Calculations on ScGa2PO7 [Cm] with PET-OMat-S (machine-learned potential) yield a volume of 12 Å³ per atom. With TPSS, we obtain for orthorhombic Fe₂CoPt [Pmmm] a density of states within about 0.2 eV of the Fermi level of 0.993 states/eV per atom, a mean Fermi velocity of 3.093 10⁵ m/s, a spin polarisation near the Fermi level of -62.99 % and a largest spin moment on one atom of 2.694 μB. Calculations on t-zirconia with DFT (PBEsol) yield a bulk modulus of 191 GPa. Experiment gives ZrO2 (phase not stated) a bulk modulus of 212 GPa. Calculations on hexagonal AlBNP [P-6m2] with rev-vdW-DF2 yield a density of 2.199 g/cm³, a mean distance to the nearest neighbour of 2.077 Å, a lattice constant a of 3.597 Å, a lattice constant c of 5.579 Å and a mean distance from the Al site to its 3 nearest neighbours of 2.077 Å. Calculations on tetragonal YGaAl₂N₄ [P-42m] (uniaxially strained by +0.5% along [001]) with DFT (PBEsol) yield a mean electron effective mass of 0.23 electron masses. Calculations on rhombohedral Ru₄Ge₃Si [R3] with DFT (PBEsol) yield a bulk modulus of 205 GPa. Calculations on rhombohedral CrMnO₃ [R3] with DFT (PBE) yield a volume of 10 Å³ per atom. Calculations on AlGa3O6 [R3] (-1.5% biaxial strain in the (0001) plane) with DFT (PBE) yield a lowest optical phonon at the zone centre (negative if imaginary) of 161.3 cm⁻¹, a mean electronic relative permittivity of 4.047, a long-wavelength refractive index (mean over directions) of 2.012 and a birefringence (extraordinary less ordinary index) of -0.008. With PBE+D3(BJ), we obtain for trigonal Ta₄TeSe₇ [P3m1] a density of 8.988 g/cm³, a mean distance to the nearest neighbour of 2.611 Å, a lattice constant a of 3.449 Å, a lattice constant c of 25.19 Å and a mean distance from the Te site to its 3 nearest neighbours of 2.781 Å. Calculations on NiIn2S4 [Fd-3m] (-2.25% uniaxial strain along [111], other dimensions held) with DFT (PBEsol) yield a mean distance to the nearest neighbour of 2.302 Å, a shortest distance from S to its first shell of neighbours of 2.178 Å and a longest distance from S to its first shell of neighbours of 2.189 Å. Calculations on trigonal MgSn₃Zn₂O₆ [P3m1] with vdW-DF-cx yield a volume of 15 Å³ per atom. Calculations on tetragonal ScAlN₂ [P4/mmm] (uniaxially strained by +1% along [100]) with RPBE yield a volume of 10 Å³ per atom.